Bi2O2S (space group Pnnm) by r2SCAN+rVV10 => enthalpy of formation -1.1 eV per atom
BaYCd4 (space group P6/mmm) by r2SCAN => bulk modulus B_0 42 GPa
LiSn4Te7 (space group P-3m1) by r2SCAN+rVV10 => net magnetization 0.0 μB per atom
Mg2Pd5Sb (space group Pbam) by r2SCAN with the coupling to phonons => Sommerfeld constant γ from r2SCAN 10.18 mJ/(mol K²)
FeZn (space group P4/mmm) by r2SCAN => largest atomic magnetic moment 2.73 μ_B, spontaneous magnetization 1.18 T, magnitude of the spin polarization at the Fermi level 38 %, FM stabilisation energy against the most favourable competing order 49 meV per magnetic atom
As2S3O12 (space group P21/c), (001) surface by r2SCAN+rVV10 => specific surface energy 0.2 J m⁻²
NiTeO4 (space group P21/c) by HSE06 (remark: with a line 91% as strong at 686 cm⁻¹) => wavenumber of the most intense infrared band calculated with HSE06 666 1/cm
Sc2In4O9 (space group P-3c1) by r2SCAN => calculated density 6.18 g/cm³, E_compound − E_competing phases 41 meV per atom, cohesive energy 5.36 eV per atom
Sr3Cu2Si3 (space group Amm2) by r2SCAN => bulk modulus B_0 37 GPa
ZrSnO4 (space group Cmmm) by HSEsol => calculated band-gap energy 4.0 eV
rocksalt BeO by r2SCAN => enthalpy of formation -2.5 eV per atom [lab value: BeO (P63mc): formation enthalpy -610 kJ/mol (298 K)]
Mg2Ge2Sb3P (space group C2) by Boltzmann equation in r2SCAN => proportion of the phonon thermal conductivity due to interband tunnelling at 300 K in r2SCAN 0.65 %, max-to-min anisotropy ratio of the phonon thermal conductivity at 300 K from r²SCAN BTE calculations 1.13, minimum over directions of the lattice thermal conductivity κ_l at 300 K from r2SCAN Boltzmann transport 7.40 W m⁻¹ K⁻¹, mean fractional phonon linewidth ⟨Γ/ω⟩ at T = 300 K from r²SCAN 1.0 %, orientation-averaged phonon thermal conductivity at 300 K from r²SCAN Boltzmann transport calculations 8.02 W m⁻¹ K⁻¹
Na3HfTaSi3O12 (space group Cc) by HSE06, of the electrons alone, at long wavelengths => n_max − n_min 0.016, index of refraction 1.676
NaTi2N3 (space group P-3m1) by r2SCAN => V/N 11 Å^3/atom
Sr2Bi2Te5 (space group P-3m1) by r2SCAN => ε_∞ (r2SCAN) 11.02
Sc6TeSe5 (space group C2/m) by r2SCAN => V/N 21 Å^3/atom
MnAu2 (space group I4/mmm) by r2SCAN => calculated density 14.82 g/cm³, E_compound − E_competing phases -13 meV per atom, cohesive energy 3.64 eV per atom, Fermi-level density of states 0.32 per eV per atom [lab value: density 15.33 g/cm³ (body-centred tetragonal, powder, Debye-Scherrer X-ray diffraction)]
SrGeSe2 (space group P21/c) by r2SCAN => calculated band-gap energy 1.8 eV
Ti2V4O9 (space group P-3c1) by r2SCAN+U => enthalpy of formation -2.8 eV per atom
La4Mn3RuSi4 (space group P-4m2) by r2SCAN+rVV10 => bulk modulus B_0 65 GPa
Sr3Hg2 (space group P4/mbm), (201) surface plane by r2SCAN => WF 2.7 eV
GeSiS4 (space group I-4) by strained cells' stresses (r2SCAN) => longitudinal elastic modulus (AMSET input) 52 GPa
AlGe (space group P63/mmc), (0001) surface by r2SCAN (remark: perhaps lowered by a distortion) => specific surface energy 0.2 J m⁻²
LiAuO2 (space group I4122) by HSE06 with spin-orbit coupling => energy gap E_g from HSE06 with spin-orbit interaction 3.02 eV